| Compound | System | Method | Remark | Result |
|---|---|---|---|---|
| one He atom on free-standing monolayer 1H-MoS2 with a vacancy of one Mo and three of its S neighbours (cut from the upper face) | at the transition state for passing through | r2SCAN+rVV10 | the defect has reconstructed, with an atom moved to another site | height above the sheet's mid-plane -0.42 Å; lateral dist. to defect center 0.22 Å; He Bader charge -0.06 e; shortest distance between the guest He and the S atoms of the sheet 2.24 Å; shortest distance between the guest He and the Mo atoms of the sheet 3.06 Å; pore widening as mean in-plane displacement of the nearest S atoms away from the guest 0.26 Å |
| one Cl atom on free-standing monolayer H-phase MoS₂ with a single S → O substitution in the upper S layer | where it lands from below | r2SCAN+rVV10 | - | height above the sheet's mid-plane -3.94 Å; Cl Bader charge -0.32 e; Cl magnetic moment integrated in the PAW sphere 0.40 Bohr magnetons; shortest distance between the guest Cl and the S atoms of the sheet 2.43 Å; max. atomic displacement (sheet) 0.05 Å; total magnetization 1 Bohr magnetons |
| one lead atom on an unsupported 1T-phase TiS₂ monolayer with one sulfur vacancy on the upper side | where it lands from above | r2SCAN+rVV10 | this method missed its lab check | height above the mid-plane of the sheet 2.44 Å |
| one Cs atom on a free-standing 1H-WS₂ sheet with an O impurity on one S site of the upper surface | where it lands from below | r2SCAN+rVV10 | this method missed its lab check | height above the mid-plane of the sheet -4.44 Å |